Computed values

r2SCAN+rVV10 gives CsNaC₁₄Bi₆ [P6] a mass density of 5.94 g/cm3, a signed distance to the hull of all other phases (positive above) of 51 meV per atom, an atomization energy per atom of 5.72 eV atom⁻¹ and a DOS at the Fermi level of 0.20 per eV per atom.